| Crystal | Case | Theory | Remark | σm at 100 eV [Å²] | σm at 300 eV [Å²] | σm at 1000 eV [Å²] | σm at 3000 eV [Å²] |
|---|---|---|---|---|---|---|---|
| isolated neutral Pd–Te atom pair | lowest electronic state found, classical scattering by the repulsive part of the potential, by centre-of-mass energy | scalar-relativistic PBE0 | not checked against measurements | 5.33 | 3.52 | 1.98 | 1.08 |